r²SCAN+U predicts that Rb2U3NbO12 (space group C2/m, No. 12) has a Rb 4p electron count per atom (filled states) of 6.0, an occupied Rb 4p band center relative to the valence band maximum of -10.47 eV, a U 6d electron count per atom (filled states) of 1.6, an occupied U 6d band center relative to the valence band maximum of -4.06 eV, a U 5f electron count per atom (filled states) of 2.4 and an occupied U 5f band center relative to the valence band maximum of -2.48 eV.
r²SCAN+rVV10 gives C16H22O10Pb2 (space group P-1) a Pb 6s electron count per atom (filled states) of 1.9, an occupied Pb 6s band center relative to the valence band maximum of -6.08 eV, a Pb 6p electron count per atom (filled states) of 0.9, an occupied Pb 6p band center relative to the valence band maximum of -3.90 eV, a H 1s electron count per atom (filled states) of 0.6 and an occupied H 1s band center relative to the valence band maximum of -5.64 eV.
DFT-r2SCAN gives Ca2N2F (space group C2/c, No. 15) a N 2p electron count per atom (filled states) of 4.0, an EF-referenced center of mass of the occupied N 2p partial DOS of -4.69 eV, a F 2p electron count per atom (filled states) of 5.8 and an EF-referenced center of mass of the occupied F 2p partial DOS of -7.20 eV.
DFT-r2SCAN predicts that TaPt9In2 (space group P4/mmm, No. 123) has a Ta 5d electron count per atom (filled states) of 3.7, an EF-referenced center of mass of the occupied Ta 5d partial DOS of -4.17 eV, a Pt 5d electron count per atom (filled states) of 9.0, an EF-referenced center of mass of the occupied Pt 5d partial DOS of -3.47 eV, an In 5s electron count per atom (filled states) of 1.2 and an EF-referenced center of mass of the occupied In 5s partial DOS of -6.42 eV.
r²SCAN+rVV10 gives RbKSiOSeS (space group P-1) an O 2p electron count per atom (filled states) of 5.1, an occupied O 2p band center relative to the valence band maximum of -4.50 eV, a Se 4p electron count per atom (filled states) of 4.9, an occupied Se 4p band center relative to the valence band maximum of -1.07 eV, a S 3p electron count per atom (filled states) of 5.0 and an occupied S 3p band center relative to the valence band maximum of -1.44 eV.
DFT-r2SCAN predicts that PbY2Si2S8 (space group Cc, No. 9) has a Pb 6s electron count per atom (filled states) of 2.0, an occupied Pb 6s band center relative to the valence band maximum of -6.70 eV, a Pb 6p electron count per atom (filled states) of 1.4, an Y 4d electron count per atom (filled states) of 1.6, a Si 3p electron count per atom (filled states) of 2.2 and a S 3p electron count per atom (filled states) of 4.7.
DFT-r2SCAN gives Ag2PdF6 (space group P-31m, No. 162) an Ag 4d electron count per atom (filled states) of 9.8, an occupied Ag 4d band center relative to the valence band maximum of -1.05 eV, a Pd 4d electron count per atom (filled states) of 7.7, an occupied Pd 4d band center relative to the valence band maximum of -3.56 eV, a F 2p electron count per atom (filled states) of 5.6 and an occupied F 2p band center relative to the valence band maximum of -3.86 eV.
r²SCAN+U gives Fe2ScF9 (space group P-3m1, No. 164) a Fe 3d electron count per atom (filled states) of 5.5, an occupied Fe 3d band center relative to the valence band maximum of -4.53 eV, a Sc 3d electron count per atom (filled states) of 1.0, an occupied Sc 3d band center relative to the valence band maximum of -2.24 eV, a F 2p electron count per atom (filled states) of 5.7 and an occupied F 2p band center relative to the valence band maximum of -1.58 eV.
DFT-r2SCAN predicts that Lu2NS (space group P63/mmc, No. 194) has a S 3p electron count per atom (filled states) of 4.6 and an EF-referenced center of mass of the occupied S 3p partial DOS of -5.11 eV.
DFT-r2SCAN predicts that Ti2NbC (space group C2/m, No. 12) has a Ti 3d electron count per atom (filled states) of 2.8, an EF-referenced center of mass of the occupied Ti 3d partial DOS of -2.20 eV, a Nb 4d electron count per atom (filled states) of 4.4, an EF-referenced center of mass of the occupied Nb 4d partial DOS of -1.47 eV, a C 2p electron count per atom (filled states) of 3.3 and an EF-referenced center of mass of the occupied C 2p partial DOS of -3.51 eV.
DFT-r2SCAN predicts that Hf6MnAl2 (space group P-62m, No. 189) has a Hf 5d electron count per atom (filled states) of 3.1, an EF-referenced center of mass of the occupied Hf 5d partial DOS of -1.62 eV, a Mn 3d electron count per atom (filled states) of 5.8, an EF-referenced center of mass of the occupied Mn 3d partial DOS of -2.28 eV, an Al 3p electron count per atom (filled states) of 2.4 and an EF-referenced center of mass of the occupied Al 3p partial DOS of -2.30 eV.
DFT-r2SCAN gives Hf2FeCo2IrAl2 (space group P-4m2, No. 115) a Hf 5d electron count per atom (filled states) of 3.2, an EF-referenced center of mass of the occupied Hf 5d partial DOS of -2.80 eV, a Fe 3d electron count per atom (filled states) of 7.0, an EF-referenced center of mass of the occupied Fe 3d partial DOS of -1.34 eV, a Co 3d electron count per atom (filled states) of 7.9 and an EF-referenced center of mass of the occupied Co 3d partial DOS of -1.95 eV.
r²SCAN+U predicts that CsGdMnO3 (space group Cmcm, No. 63) has a Mn 3d electron count per atom (filled states) of 5.2, an occupied Mn 3d band center relative to the valence band maximum of -3.21 eV, an O 2p electron count per atom (filled states) of 5.1 and an occupied O 2p band center relative to the valence band maximum of -2.95 eV.
r²SCAN+rVV10 gives Ca2AuP (space group R-3m) an Au 5d electron count per atom (filled states) of 9.9, an occupied Au 5d band center relative to the valence band maximum of -3.60 eV, a P 3p electron count per atom (filled states) of 4.9 and an occupied P 3p band center relative to the valence band maximum of -0.72 eV.
r²SCAN+rVV10 predicts that Sr8Bi5Sb (space group I-4, No. 82) has a Sb 5p electron count per atom (filled states) of 4.8 and an EF-referenced center of mass of the occupied Sb 5p partial DOS of -1.09 eV.
DFT-r2SCAN predicts that CaAuGe (space group Imm2) has an Au 5d electron count per atom (filled states) of 9.7, an EF-referenced center of mass of the occupied Au 5d partial DOS of -5.34 eV, a Ge 4s electron count per atom (filled states) of 1.6, an EF-referenced center of mass of the occupied Ge 4s partial DOS of -9.03 eV, a Ge 4p electron count per atom (filled states) of 3.5 and an EF-referenced center of mass of the occupied Ge 4p partial DOS of -3.33 eV.
DFT-r2SCAN predicts that Sc3Hf (space group Pmm2, No. 25) has a Sc 3d electron count per atom (filled states) of 1.8, an EF-referenced center of mass of the occupied Sc 3d partial DOS of -0.95 eV, a Hf 5d electron count per atom (filled states) of 3.2 and an EF-referenced center of mass of the occupied Hf 5d partial DOS of -1.02 eV.
r²SCAN+rVV10 gives C7H5CuN3O2 (space group Pnma, No. 62) a Cu 3d electron count per atom (filled states) of 9.3, an occupied Cu 3d band center relative to the valence band maximum of -2.37 eV, a C 2p electron count per atom (filled states) of 2.7, an occupied C 2p band center relative to the valence band maximum of -4.89 eV, an O 2p electron count per atom (filled states) of 4.8 and an occupied O 2p band center relative to the valence band maximum of -4.22 eV.
DFT-r2SCAN gives Sc3CrAl3Ge2 (space group P-62m, No. 189) a Sc 3d electron count per atom (filled states) of 1.9, an EF-referenced center of mass of the occupied Sc 3d partial DOS of -2.08 eV, a Cr 3d electron count per atom (filled states) of 5.2, an EF-referenced center of mass of the occupied Cr 3d partial DOS of -2.01 eV, an Al 3p electron count per atom (filled states) of 2.3 and an EF-referenced center of mass of the occupied Al 3p partial DOS of -3.50 eV.
DFT-r2SCAN gives La3Ag3In8 (space group Immm, No. 71) a La 5d electron count per atom (filled states) of 2.2, an EF-referenced center of mass of the occupied La 5d partial DOS of -2.29 eV, a La 4f electron count per atom (filled states) of 0.1, an EF-referenced center of mass of the occupied La 4f partial DOS of -1.54 eV, an Ag 4d electron count per atom (filled states) of 9.8 and an EF-referenced center of mass of the occupied Ag 4d partial DOS of -5.16 eV.
DFT-r2SCAN gives CsYTe3O8 (space group R-3, No. 148) a Te 5p electron count per atom (filled states) of 1.9, an occupied Te 5p band center relative to the valence band maximum of -4.20 eV, an O 2p electron count per atom (filled states) of 5.0 and an occupied O 2p band center relative to the valence band maximum of -2.43 eV.
r²SCAN+U gives Cu2Co(AsO4)2 (space group P-1, No. 2) an As 4p electron count per atom (filled states) of 1.2, an occupied As 4p band center relative to the valence band maximum of -5.40 eV, an O 2p electron count per atom (filled states) of 5.0 and an occupied O 2p band center relative to the valence band maximum of -3.26 eV.
r²SCAN+rVV10 gives YZnInSe3 (space group Cmcm, No. 63) an Y 4d electron count per atom (filled states) of 1.9, a Zn 3d electron count per atom (filled states) of 10, an occupied Zn 3d band center relative to the valence band maximum of -7.21 eV, an In 5s electron count per atom (filled states) of 1.9, an occupied In 5s band center relative to the valence band maximum of -3.05 eV and an In 5p electron count per atom (filled states) of 0.9.
DFT-r2SCAN predicts that CaBi(BO3)2 (space group R-3) has an O 2p electron count per atom (filled states) of 5.0 and an occupied O 2p band center relative to the valence band maximum of -3.56 eV.
DFT-r2SCAN gives Mg4RhPtIn2 (space group P-6m2) a Rh 4d electron count per atom (filled states) of 8.8, an EF-referenced center of mass of the occupied Rh 4d partial DOS of -2.11 eV, a Pt 5d electron count per atom (filled states) of 9.3, an EF-referenced center of mass of the occupied Pt 5d partial DOS of -3.48 eV, an In 5s electron count per atom (filled states) of 1.4 and an EF-referenced center of mass of the occupied In 5s partial DOS of -5.88 eV.
DFT-r2SCAN predicts that CaAgRuF6 (space group P42nm, No. 102) has an Ag 4d electron count per atom (filled states) of 9.9, an occupied Ag 4d band center relative to the valence band maximum of -1.88 eV, a Ru 4d electron count per atom (filled states) of 6.0, an occupied Ru 4d band center relative to the valence band maximum of -2.39 eV, a F 2p electron count per atom (filled states) of 5.7 and an occupied F 2p band center relative to the valence band maximum of -5.53 eV.
DFT-r2SCAN predicts that HfTiSbAs (space group P-3m1, No. 164) has a Sb 5p electron count per atom (filled states) of 3.7, an EF-referenced center of mass of the occupied Sb 5p partial DOS of -3.22 eV, an As 4s electron count per atom (filled states) of 1.5, an EF-referenced center of mass of the occupied As 4s partial DOS of -12.17 eV, an As 4p electron count per atom (filled states) of 3.8 and an EF-referenced center of mass of the occupied As 4p partial DOS of -4.21 eV.
DFT-r2SCAN predicts that inverse spinel magnesium indium oxide (space group P4122, No. 91) has an In 5s electron count per atom (filled states) of 0.6, an occupied In 5s band center relative to the valence band maximum of -4.38 eV, an In 5p electron count per atom (filled states) of 0.7, an occupied In 5p band center relative to the valence band maximum of -2.64 eV, an O 2p electron count per atom (filled states) of 5.1 and an occupied O 2p band center relative to the valence band maximum of -1.72 eV.
r²SCAN+rVV10 predicts that CsCuScTe3 (space group P21/m, No. 11) has a Te 5s electron count per atom (filled states) of 1.8, an EF-referenced center of mass of the occupied Te 5s partial DOS of -10.65 eV, a Te 5p electron count per atom (filled states) of 4.7 and an EF-referenced center of mass of the occupied Te 5p partial DOS of -2.05 eV.
r²SCAN+rVV10 predicts that C12H9ClN2O (space group P-1, No. 2) has a N 2p electron count per atom (filled states) of 3.6, an occupied N 2p band center relative to the valence band maximum of -4.99 eV, a Cl 3p electron count per atom (filled states) of 5.1 and an occupied Cl 3p band center relative to the valence band maximum of -3.43 eV.
DFT-r2SCAN gives Sr3Ga2TaO9 (space group P-3m1, No. 164) a Ga 4s electron count per atom (filled states) of 0.5, an EF-referenced center of mass of the occupied Ga 4s partial DOS of -6.18 eV, a Ga 4p electron count per atom (filled states) of 0.7, an EF-referenced center of mass of the occupied Ga 4p partial DOS of -3.82 eV, a Ta 5d electron count per atom (filled states) of 2.4 and an EF-referenced center of mass of the occupied Ta 5d partial DOS of -3.77 eV.
r²SCAN+U+rVV10 predicts that Rb2CrBr2Cl2 (space group Cmce, No. 64) has a Rb 4p electron count per atom (filled states) of 6.0, an occupied Rb 4p band center relative to the valence band maximum of -10.86 eV, a Cr 3d electron count per atom (filled states) of 4.6, an occupied Cr 3d band center relative to the valence band maximum of -2.07 eV, a Br 4p electron count per atom (filled states) of 5.7 and an occupied Br 4p band center relative to the valence band maximum of -2.87 eV.